Computed values

Au₄InSn₅ in Immm by r2SCAN -> permittivity at 633 nm (ε1) -21, permittivity at 633 nm (ε2) 19
Nb₄Zn₂C in Fd-3m by r2SCAN -> permittivity at 633 nm (ε1) -1.0, permittivity at 633 nm (ε2) 27
Zr₃Ni₂AuZn₃ in P-62m by r2SCAN -> permittivity at 633 nm (ε1) 3.0, permittivity at 633 nm (ε2) 35
La₂Sb in I4/mmm by r2SCAN+rVV10 -> permittivity at 633 nm (ε1) 2.3, permittivity at 633 nm (ε2) 12